DFT results

BeCdGe2P4 [I-4], (100) surface
functional: r2SCAN+rVV10
electron affinity χ from a semilocal functional: 4.07 eV
semilocal ionization energy: 5.32 eV

low-temperature clinopyroxene VLiSi2O6
functional: r2SCAN+U
total magnetic moment per atom: 0.00 μB per atom

PtLa2BaO5 [#127]
functional: r2SCAN+rVV10
D_calc: 8.18 g/cm³
energy above the convex hull of competing phases: -48 meV atom⁻¹
cohesive energy E_c: 6.41 eV/atom

Zr4BiTe3 [#187]
functional: r2SCAN+rVV10
B_0: 100 GPa